DFT results

orthorhombic TcPt$_{3}$O$_{6}$ (Cmmm, #65), under biaxial strain of -1.5% in the (010) plane | vdW-DF3-opt1 | volume: 11 Å³ per atom
trigonal HgZn$_{3}$S$_{4}$ (P3m1, #156), under biaxial strain of +2% in the (0001) plane | r2SCAN | volume: 22 Å³ per atom
Pd3Ga7 (Im-3m) | PBEsol | volume: 17 Å³ per atom
tetragonal LiCdPS$_{4}$ (I$\bar{4}$, #82) | r2SCAN | volume: 24 Å³ per atom